According to r2SCAN meta-GGA, a dangling bond of Si3≡C• type near the SiO2/4H-SiC(1-100) interface (1.4 Å on the 4H-SiC side of interface 2) (remark: one site in one model; the same calculation in HSE06 failed its lab check) has a transition level above valence band of 4H-SiC (0/-1) of 1.33 eV.